Simulation summary

InSn in P-6m2, (11-20) surface, 19.4 Å film by rVV10 (remark: doubtful: it includes the strain energy of another functional's geometry) -> γ_surf 0.6 J m-2
PdNiIn₂Bi (11-20) surface in P3m1, 8.9 Å thin film by r2SCAN+rVV10 (remark: doubtful: it includes the strain energy of another functional's geometry) -> γ_surf 0.9 J m-2